First-principles data

GGA-PBEsol run on ordered Ge₀.₂Si₀.₈ (R3m), neutral interstitial Si (Siᵢ), 40-atom host supercell finished: displacement d_max of the most displaced host atom = 0.208 Å
GGA-PBE run on LiMnO2 (P2/c), neutral Li interstitial, 32-atom cell finished: displacement d_max of the most displaced host atom = 0.569 Å
r²SCAN run on Sr₂PdO₃ (Immm), neutral O vacancy (VO) (next to 2 Pd), 30-atom host supercell finished: displacement d_max of the most displaced host atom = 0.277 Å
r²SCAN run on ordered Hf₀.₇₅Zr₀.₂₅O₂ (Pmm2), neutral O vacancy (VO) (site 3 of 6), 24-atom host supercell finished: displacement d_max of the most displaced host atom = 0.090 Å
r²SCAN run on half-Heusler TiPtSn, neutral O interstitial (Oᵢ), 24-atom host supercell finished: displacement d_max of the most displaced host atom = 0.214 Å
rev-vdW-DF2 run on MoSeTe (P3̄m1), neutral interstitial Te (Teᵢ), 24-atom host supercell finished: displacement d_max of the most displaced host atom = 2.522 Å
GGA-PBE run on 4H-silicon carbide (P6₃mc), neutral interstitial C (Cᵢ), 72-atom host supercell finished: displacement d_max of the most displaced host atom = 0.670 Å
GGA-PBE run on LiFeP (P4/nmm), neutral O interstitial (Oᵢ), 24-atom host supercell finished: displacement d_max of the most displaced host atom = 0.937 Å
GGA-PBEsol run on inverse spinel magnesium gallate (Imma), neutral H interstitial (Hᵢ), 28-atom host supercell finished: displacement d_max of the most displaced host atom = 0.251 Å
GGA-PBEsol run on zinc-blende beryllium selenide, neutral Li interstitial (Liᵢ), 54-atom host supercell finished: displacement d_max of the most displaced host atom = 0.121 Å
GGA-PBE run on ordered In₀.₅Ga₀.₂₅Al₀.₂₅N (I4̄), neutral interstitial N (Nᵢ), 32-atom host supercell finished: displacement d_max of the most displaced host atom = 0.765 Å
GGA-PBE run on TaNbO₅ (Cm), neutral H interstitial (Hᵢ), 28-atom host supercell finished: displacement d_max of the most displaced host atom = 0.332 Å